{"formula": "trigonal Cd₂Hg₂STe₃", "sg": "P3m1", "xc": "DFT-r2SCAN", "E_f [eV/atom]": -0.37}
{"formula": "FeO2Br", "sg": "C2/m", "case": "on the lattice of FeO2I", "xc": "DFT-r2SCAN", "magnetic moment per atom [μB/atom]": 0.00}
{"formula": "trigonal O₆PdRhSr", "sg": "P312", "xc": "N12", "DOS within ~0.2 eV of E_F [states/eV per atom]": 0.309, "spin polarisation near the Fermi level [%]": -8.90, "largest local magnetic moment (spin contribution) [μ_B]": 1.080}
{"formula": "In3PAsSb", "sg": "Pm", "case": "-2.4% uniaxial strain along [100]", "xc": "DFT-PBEsol", "cell volume per atom [Å³/atom]": 29.0}